Simulation summary

Within DFT-PBEsol, RhPt5 [P-62m, no. 189] is found to have a mass per unit volume of 20.07 g/cc, an average nearest-neighbour interatomic distance of 2.714 angstrom, a cell length a of 4.718 angstrom, a cell length c of 4.630 angstrom and a ⟨d_NN⟩ (Rh site, 12-fold coordination) of 2.758 angstrom.